Calculated properties

Formula; Symmetry; Functional; Remark; Magnetic moment [μB per atom]
MnP-type PdGe; Pnma; DFT (r2SCAN); -; 0.00
BeCdTe2; #115; r2SCAN+rVV10; -; 0.00
SrHBr; #129; r2SCAN+rVV10; -; 0.00
HfCa4N4; #2; DFT (r2SCAN); -; 0.00
WTiN2; #123; DFT (r2SCAN); -; 0.00
TaInMg2O6; #146; DFT (r2SCAN); -; 0.00
Ti2Al5NaO12; #32; hybrid DFT (HSE06); -; 0.00
SnMgP2; #122; HSE06+D3; -; 0.00
Au4Ag3; #71; DFT (r2SCAN); -; 0.00
V3CaO6; #14; r2SCAN+U; the magnetic order is undecided; 0.50
Ga4Y; #74; DFT (r2SCAN); -; 0.00
K2NiF4-type CrSr2O4; -; DFT (r2SCAN); -; 0.00
Sr2Si; #62; HSE06+D3; -; 0.00
CdTbRbTe3; #63; r2SCAN+rVV10; 4f moments left out; 0.00
Bi4Pd3Ca2; #139; DFT (r2SCAN); -; 0.00
In2KSb2; #12; r2SCAN+rVV10; -; 0.00
Hg3F2; #43; r2SCAN+D4; -; 0.00
A7 P; R-3m; r2SCAN+rVV10; -; 0.00
PtNi2Si4; #166; DFT (r2SCAN); -; 0.00
HfRb4O4; #2; DFT (r2SCAN); -; 0.00
Hg4MgTe5; #82; r2SCAN+rVV10; -; 0.00
Ti3Sn; Pm-3m; r2SCAN+rVV10; -; 0.99
quartz-type BPO4; -; DFT (r2SCAN); -; 0.00
Gd2CI; P63/mmc; DFT (r2SCAN); -; 3.69
CrHf4N5; R-3m; DFT (r2SCAN); -; 0.24
Ga2PbTe4; #66; r2SCAN+rVV10; -; 0.00
CoFe4V; #156; DFT (r2SCAN); -; 1.67
Al3AgAs2Te2; #115; r2SCANh; -; 0.00
Fe3Mn; #223; DFT (r2SCAN); -; 1.19
K3CaB2O6; #12; DFT (r2SCAN); -; 0.08
CsMo3S3; P63/m; r2SCAN+rVV10; -; 0.00
InAu2Sc; #225; DFT (r2SCAN); -; 0.00